Calculated properties

Within DFT (r2SCAN), P_Se (site 3 of 3) in Zn2SSe [P3m1, no. 156] (doped with 16.7% phosphorus) is found to have an a-axis lattice constant of 3.878 angstrom, a c lattice constant of 19.25 angstrom, a mean dopant–neighbour distance over the 4 closest atoms of 2.383 angstrom and a relative variation of the volume per atom of -1.092 %.
PtCuAl3 [P3m1, no. 156] was studied in EAM (force field) (remark: doubtful: it relaxed to a cell whose proportions differ from the given one's by over 8%), where its Voigt–Reuss–Hill shear modulus equals 12.60 GPa, its VRH-averaged elastic modulus E equals 36.08 GPa, its single-crystal elastic constant C11 equals 108.5 GPa, its single-crystal elastic constant C12 equals 99.76 GPa, its single-crystal elastic constant C13 equals 59.98 GPa and its single-crystal elastic constant C33 equals 130.8 GPa.
Within PBE0, a sheet of Sn2S3Se [C2/m, no. 12] (1-layer slab) is found to have a theoretical direct band gap of 2.546 eV.
Within DFT (LDA), the YMnAl(100) surface [P4/nmm, no. 129] (slab thickness = 6.3 Å) (remark: doubtful: it includes the strain energy of another functional's geometry) is found to have a surface energy σ of 1.62 J/m².